First-principles data

Mg on Li's site in Li4ZrO4 (Cmcm) was studied in the study of a defect in HSE06 (with r²SCAN's lattice and size correction), where its impurity donor depth below the bottom of the conduction band with the HSE06 hybrid functional equals 0.61 eV, its defect acceptor ionization energy E<sub>A</sub> − E<sub>V</sub> calculated with HSE06 equals 5.89 eV and its ionisation energy of the defect's deepest level with respect to the nearer band edge (HSE06) equals 0.61 eV.
Within the study of a defect in HSE06 (with r²SCAN+rVV10's lattice and size correction), an iodine atom occupying a tellurium lattice site (I<sub>Te</sub>) in tetragonal SiTe<sub>4</sub>O<sub>4</sub>F<sub>20</sub> (I-4) is found to have an impurity donor depth below the bottom of the conduction band with the HSE06 hybrid functional of 3.52 eV, a defect acceptor ionization energy E<sub>A</sub> − E<sub>V</sub> calculated with HSE06 of 4.48 eV and an ionisation energy of the defect's deepest level with respect to the nearer band edge (HSE06) of 2.68 eV.
F on O's site in NaAlO2 (Pna21) was studied in a hydrogen-like model (on r²SCAN's band mass) (remark: a hydrogen-like estimate), where its impurity donor depth below the bottom of the conduction band with the HSE06 hybrid functional equals 0.20 eV and its ionisation energy of the defect's deepest level with respect to the nearer band edge (HSE06) equals 0.20 eV.
Within the study of a defect in HSE06 (with r²SCAN's lattice and size correction), a fluorine atom occupying an oxygen lattice site (F<sub>O</sub>) in tetragonal TaO(PO<sub>4</sub>) (P4/n) is found to have an impurity donor depth below the bottom of the conduction band with the HSE06 hybrid functional of 1.10 eV and an ionisation energy of the defect's deepest level with respect to the nearer band edge (HSE06) of 1.10 eV.
A fluorine atom occupying an oxygen lattice site (F<sub>O</sub>) in orthorhombic InVO<sub>4</sub> was studied in the study of a defect in HSE06 (on r²SCAN+rVV10's structures), where its impurity donor depth below the bottom of the conduction band with the HSE06 hybrid functional equals 1.90 eV, its defect acceptor ionization energy E<sub>A</sub> − E<sub>V</sub> calculated with HSE06 equals 4.62 eV and its ionisation energy of the defect's deepest level with respect to the nearer band edge (HSE06) equals 1.90 eV.
Within the study of a defect in HSE06 (with r²SCAN's lattice and size correction), a technetium atom occupying a molybdenum lattice site (Tc<sub>Mo</sub>) in rhombohedral Y<sub>2</sub>Mo<sub>3</sub>O<sub>12</sub> (R-3c) is found to have an impurity donor depth below the bottom of the conduction band with the HSE06 hybrid functional of 2.34 eV, a defect acceptor ionization energy E<sub>A</sub> − E<sub>V</sub> calculated with HSE06 of 4.44 eV and an ionisation energy of the defect's deepest level with respect to the nearer band edge (HSE06) of 2.34 eV.
Within a hydrogen-like model (on r²SCAN's band mass), a fluorine atom occupying an oxygen lattice site (F<sub>O</sub>) in rhombohedral MgGa<sub>2</sub>GeO<sub>6</sub> (R3) (remark: a hydrogen-like estimate) is found to have an impurity donor depth below the bottom of the conduction band with the HSE06 hybrid functional of 0.03 eV and an ionisation energy of the defect's deepest level with respect to the nearer band edge (HSE06) of 0.03 eV.